Simulation summary

Ga2ScAlO6 (C2/m, no. 12)
functional: SevenNet-0+D3(BJ) (machine-learned potential)
frequency of the lowest Γ-point optical mode (negative values denote imaginary frequencies): -86.05 cm-1

barium hexafluoronickelate(IV) (BaNiF6) (R-3m, no. 166), (0001)-plane biaxial strain: +4.5%, cell clamped out of plane
functional: r²SCAN-L
orientationally averaged effective hole mass (harmonic average): 5.904 m_e
elastic strain energy: 15.17 meV atom⁻¹
half-trace of the in-plane stress tensor (compression negative): 4.142 GPa